Simulation summary

GGA-PBE run on Pt2HgS3 in P-3m1 (remark: doubtful: it includes the strain energy of another functional's geometry) finished: heat of formation = -0.35 eV per atom
GGA-PBE run on trigonal H2Sb2ZrO6 in P-3m1 (remark: doubtful: it includes the strain energy of another functional's geometry) finished: heat of formation = -1.18 eV per atom